Computed values

Calculations on YAlN2 (space group P3m1) with PBE yield an orientationally averaged effective hole mass (harmonic average) of 1.992 m0.

With LDA, we obtain for ScBi2GaO6 (space group R-3) (biaxially strained by -3% in the (0001) plane, cell otherwise fixed) an orientationally averaged effective hole mass (harmonic average) of 1.403 m0.

Calculations on CsRbMnHgF6 (space group P42/mmc) with PBE+U (remark: doubtful) yield an orientationally averaged effective hole mass (harmonic average) of 1.134 m0.

Calculations on Cs2FeGaS4 (space group C2) with WC (remark: doubtful) yield an orientationally averaged effective hole mass (harmonic average) of 2.878 m0.

With PBEsol, we obtain for Al2Sc2InGa2N7 (space group Imm2) an orientationally averaged effective hole mass (harmonic average) of 0.481 m0.

With GFN1-xTB (tight binding), we obtain for SnSi4C5 (space group P3m1) (+1% strain applied along the [1-100] axis) an orientationally averaged effective hole mass (harmonic average) of 1.112 m0, an E(ε) − E(0) of 1.244 meV/atom and a uniaxial stress (+ tensile, − compressive) of 3.417 GPa.

With PBEsol, we obtain for alpha-Si3N4 (space group P31c) (biaxially strained by -1.5% in the (11-20) plane, cell otherwise fixed) (remark: doubtful) an orientationally averaged effective hole mass (harmonic average) of 1.317 m0.

With optB88-vdW, we obtain for InAlSb2 (space group Cm) (+0.75% biaxial strain in the (010) plane) an orientationally averaged effective hole mass (harmonic average) of 0.082 m0.

Calculations on TiO2(B) (space group C2/m) (-2% uniaxial strain along [010]) with GFN1-xTB (tight binding) yield an orientationally averaged effective hole mass (harmonic average) of 3.003 m0, an E(ε) − E(0) of 2.420 meV/atom and a uniaxial stress (+ tensile, − compressive) of -3.695 GPa. In the lab, unstrained TiO2 (anatase, I41/amd) shows a hole mass of 0.8 m_e.

Calculations on Ta2O5 (space group Pmm2) (-1.5% uniaxial strain along [100], other dimensions held) with PBEsol yield an orientationally averaged effective hole mass (harmonic average) of 1.829 m0.

With PBEsol, we obtain for Li2SeO4 (space group Cmcm) (on the lattice of Li2SO4) an orientationally averaged effective hole mass (harmonic average) of 1.908 m0.

With PBEsol, we obtain for MgZn3O4 (space group P3m1) (-1.2% equibiaxial strain in (0001)) (remark: doubtful: the differences between the cells may be largely numerical noise or rounding) an orientationally averaged effective hole mass (harmonic average) of 0.715 m0.